First-principles data

formula; space group; system; observed; functional; remark; result
Sr3ScTa2O9; P-3m1; -; -; r2SCAN+SOC; -; electronic density of states near the Fermi level (within about 0.4 eV) 0.186 states/eV per atom
ilmenite-type calcium tin oxide; -; P substitutional on O (P_O), 1/24 substitution; -; PBEsol; -; "net spin magnetic moment per cell 1 μ_B; maximum local spin moment 0.456 μ_B"
barium molybdate(VI); C2/c; -; BaMoO4 (scheelite, I41/a): optical gap = 4.47 eV (powder, ball-milled 30 min at 850 rpm, crystallite size 27 nm, UV-Vis absorption); HSE06; -; "calculated maximum bandgap in the neighbourhood of the Fermi energy 5.553 eV; calculated HOMO-LUMO gap 5.553 eV"
WCl3Br; Immm; neutral Br interstitial (Br_i), 30-atom cell, chemical potentials of the pure elements; -; PET-OMat-S+D3(BJ) (machine-learned potential); -; defect formation energy 0.88 eV
CsRbSb2S4; C2; (100) face, 19.7 Å thin film; -; HSEsol; doubtful: it includes the strain energy of another functional's geometry; E_surf 0.19 J/m²
beta′-molybdic oxide; -; Re substitutional on Mo (Re_Mo) (site 2 of 2), 1/8 substitution; -; r2SCAN; -; "lattice parameter a 7.273 Å; average distance from the dopant site to its 4 nearest neighbors 1.799 Å; change in average atomic volume -0.116 %"
RbMo3Se3; P63/m; (0001) face, 4.5 Å thin film; -; HLE16; -; VBM depth below vacuum 5.02 eV
TaRh; P2/m; (001) face, 4.5 Å thin film; -; HSE06; -; electronic density of states near the Fermi level (within about 0.2 eV) 0.974 states/eV per atom